First-principles data

Formula	Symmetry	Case	Method	Remark	Result
Al$_{4}$SnSb$_{2}$Te	I$\bar{4}$2m	-	HSE	-	calculated bandgap 1.65 eV
YScAl$_{2}$O$_{6}$	R$\bar{3}$	-	mBEEF	-	formation energy per atom -3.46 eV/atom
VPd$_{2}$Zn	P4/mmm	on the lattice of VNi2Zn	WC	-	near-Fermi-level density of states (DOS, window half-width ≈ 0.2 eV) 0.439 states/eV per atom; average v$_{F}$ 5.105 10⁵ m/s
Zn$_{2}$SnSiAs$_{4}$	I$\bar{4}$2m	-0.8% biaxial strain in the (001) plane	GGA-PBEsol	without LO-TO splitting	highest Γ-point phonon frequency 407 1/cm
Co$_{2}$RuAl$_{2}$	C2/m	-	PBEsol+SOC	-	total magnetic moment per atom 0.50 μ_B/atom
FeO (iron monoxide)	Cmcm	-	r²SCAN	-	total magnetic moment per atom 0.00 μ_B/atom
InBiSnS	R3m	-	PET-OMat-S (machine-learned potential)	-	bulk modulus B$_{0}$ 24 GPa
Mg$_{3}$Zn$_{5}$S$_{5}$Se$_{3}$	P3m1	-	r²SCAN	-	length of lattice vector a 3.957 angstrom; c-axis lattice parameter 25.85 angstrom; ρ$_{calc}$ 3.775 g/cm3; ⟨d$_{NN}$⟩ 2.402 angstrom
CaLaRh$_{2}$	P4/mmm	-	LDA (VWN)+SOC	doubtful	near-Fermi-level density of states (DOS, window half-width ≈ 0.2 eV) 0.542 states/eV per atom; average v$_{F}$ 4.221 10⁵ m/s
CaMgSe2	R-3m	-	SevenNet-l3i5 (machine-learned potential)	-	bulk modulus B$_{0}$ 54 GPa
Ge$_{3}$Si$_{5}$	P$\bar{4}$m2	+2.4% biaxial strain in the (110) plane	GFN1-xTB (tight binding)	-	strain energy 9.346 meV per atom; average of the two in-plane principal stresses (tension taken as positive) 2.634 GPa
HfVB$_{2}$	Amm2	-	optB88-vdW	-	formation energy per atom -0.70 eV/atom